Calculated properties

RPBE//r2SCAN+rVV10 predicts that the reaction SiHCl* → SiH* + Cl* (decomposition of an adsorbed fragment; the group's Cl moves to a surface Ge atom that is two bonds from its site) bridging the two atoms of one dimer (Ge and Ge) on 2×1-reconstructed Si(001) surface with its top layer of Ge, otherwise clean (2.36 nm² cell) (remark: r2SCAN+rVV10 missed its lab check on barriers; other bonds change too) has an Ea of 1.18 eV and a reverse activation energy of 0.63 eV.
rev-vdW-DF2//r2SCAN+rVV10 predicts that the etch step (*Ge)2(*GeH)Ge(OH) + HF(g) → (*Ge)2(*GeH)GeF + H2O(g) (HF replacing OH) on (100)-oriented germanium (2×1 surface, 1 OH + 1 H on each dimer, all OH on one side of the dimer row) (at the Ge that starts bonded to O at 1.80, Ge at 2.44, Ge at 2.45 and Ge at 2.52 Å, whose 1.80 Å bond breaks, 1.28 nm² cell) (remark: r2SCAN+rVV10 missed its lab check on barriers) has a forward barrier from the adsorbed state of 0.49 eV, a barrier height relative to the separated reactants of -0.31 eV, a reverse barrier from the adsorbed products of 0.50 eV and an overall activation energy (maximum energy rise from any state to any later state, desorption included) of 0.52 eV.
rev-vdW-DF2//r2SCAN+rVV10 predicts that the reaction In-O-H* + ZrCl4 → In-O-ZrCl3* + HCl (next cycle's ligand exchange; following O-H* + InMe3 → O-InMe2* + CH4 and then O-InMe2* + H2O → O-InMe(OH)* + CH4 and then O-InMe(OH)* + H2O → O-In(OH)2* + CH4; the grafted In is bonded to one O and one OH of the surface) on (101) face of α-cristobalite (SiO₂) bearing 4.9 single silanols (≡Si–OH) per square nanometre (1.63 nm² cell) (remark: r2SCAN+rVV10 missed its lab check on barriers; a lower path may exist; the starting surface has a lower form) has a forward barrier from the adsorbed state of 1.11 eV, an ETS relative to the separated reactants of -0.68 eV, a reverse barrier from the adsorbed products of 0.01 eV and an overall activation energy (maximum energy increase from any state to any later state, including desorption) of 1.38 eV.
rev-vdW-DF2//r2SCAN+rVV10 gives the etch step (*Si)2SiF2 + Cl2(g) → (*Si)SiClF2 + *SiCl (Cl2 breaking the Si-Si back bond; once the site has reacted with 1 F2) on fluorine-passivated Si(100)-2×1 surface with one fluorine atom on each dimer atom (1.18 nm² cell) (remark: r2SCAN+rVV10 missed its lab check on barriers; a lower path may exist; for an etchant aimed at that atom, though a free one may go elsewhere) a forward barrier from the adsorbed state of 0.46 eV, a barrier height relative to the separated reactants of 0.26 eV and an Ea,overall (largest value of later-state energy minus earlier-state energy) of 0.46 eV.
r2SCAN+rVV10 gives the reaction NH2N(CH3)2(g) → NH2* + N(CH3)2* (dissociative adsorption; NH2 goes to the In rest atom and N(CH3)2 to the In adatom) at an adatom and the nearest rest atom (bare In and bare In) on clean InN(0001)-2×2 with In adatoms (1.30 nm² cell) (remark: this method missed its lab check on barriers; its electronic state is in doubt; the surface has already gained unpaired spins) an Ea (relative to the adsorbed state) of 0.82 eV.
HSE06-D3(BJ)//r2SCAN+rVV10 predicts that the etch step *Ga + *NH + HF(g) + HF(g) → *Ga-F + *NH-H + HF(g) (HF splitting its H-F bond over Ga and NH, with a second HF as the proton's relay) on (NH₂ + H)/GaN(10-10) (1 NH₂ per top Ga site, 1 H per top N site) (0.99 nm² cell) (remark: not checked against measurements; a higher saddle may lie on the way; other bonds change too; the products lie above the transition state; the saddle covers only a later part of the step; the saddle may be that of another motion) has an E_act (measured from the beginning of the reaction pathway) of 0.04 eV, a barrier height relative to the separated reactants of -1.95 eV and an overall activation energy (maximum energy rise from any state to any later state, desorption included) of 1.84 eV.
r2SCAN+rVV10 gives the etch step HF(g) → F (on 1 Si) + H (on 1 N), with the surface's N-Si parted (HF splitting its H-F bond, starting over Si and N) on pristine (10-10) facet of β-phase Si₃N₄ (1.32 nm² cell) (remark: not checked against measurements) a forward barrier from the adsorbed state of 0.07 eV, a barrier height relative to the separated reactants of -0.64 eV and a reverse activation energy of 2.11 eV.
rev-vdW-DF2//r2SCAN+rVV10 predicts that the ligand transfer F* + TiCl4 → Cl* + TiFCl3, which hands Cl to a top Zr atom (originally bonded to 5 F and 3 O; already with 2 Cl in place of as many F) on fluorinated monoclinic ZrO₂(-111) surface at a F coverage of 18.0 nm⁻² (1.33 nm² cell) (remark: r2SCAN+rVV10 missed its lab check on barriers; a ligand has nearly transferred in the adsorbed state; a lower path may exist; other bonds change too; the products lie above the transition state; the saddle covers only part of the step; the starting surface has a lower form; the surface is metastable, as it has a lower form) has an activation energy Ea, referenced to the adsorbed state of 0.35 eV.
RPBE//r2SCAN+rVV10 predicts that the reaction O-Si(SiCl3)Cl2* + H2O → O-Si(SiCl3)Cl(OH)* + HCl (co-reactant's ligand exchange; following O-H* + Si2Cl6 → O-Si(SiCl3)Cl2* + HCl; the grafted Si is bonded to one O and two OH of the surface; SiCl3 = trichlorosilyl) on hydroxylated α-Al₂O₃(0001) surface bearing 15.3 bridging OH per nm² (1.37 nm² cell) (remark: r2SCAN+rVV10 missed its lab check on barriers; the saddle may be that of another motion) has a forward barrier from the adsorbed state of 0.38 eV, an ETS relative to the separated reactants of -0.02 eV, an activation energy of the back reaction from an intermediate of 0.32 eV and an overall activation energy (maximum energy increase from any state to any later state, including desorption) of 0.38 eV.
rev-vdW-DF2//r2SCAN+rVV10 predicts that the etch step *Al + *NH2 + HF(g) + NH3(g) → *Al-F + NH3(g) + NH3(g) (HF turning NH2 into NH3, with NH3 as the proton's relay) on (NH₂ + H)/AlN(10-10) (1 NH₂ per top Al site, 1 H per top N site) (0.93 nm² cell) (remark: not checked against measurements; a barrierless path may exist; a higher saddle may lie on the way; the saddle covers only a later part of the step) has an E_act (measured from the beginning of the reaction pathway) of 0.42 eV and a barrier height relative to the separated reactants of -0.97 eV.
RPBE//r2SCAN+rVV10 gives the reaction Sb(CH3)3(g) → Sb(CH3)2* + CH3* (dissociative adsorption; Sb(CH3)2 goes to the P atom and CH3 to the Ga atom) at the two atoms of one dimer (bare Ga and bare P) on clean GaP(001) (2×4) surface reconstructed with mixed dimers (2.36 nm² cell) (remark: r2SCAN+rVV10 missed its lab check on barriers) a forward barrier from the adsorbed state of 1.88 eV, an ETS relative to the separated reactants of 1.49 eV and a reverse activation energy of 1.80 eV.
r2SCAN+rVV10 gives the etch step HCl(g) → Cl (on 1 In) + H (on 1 P) (HCl splitting its H-Cl bond, starting over In and P) on clean (110) facet of InP (1.47 nm² cell) (remark: not checked against measurements; no saddle was found; the barrier from the intact adsorbed state is unknown) an E_act (measured from the beginning of the reaction pathway) of 0.00 eV.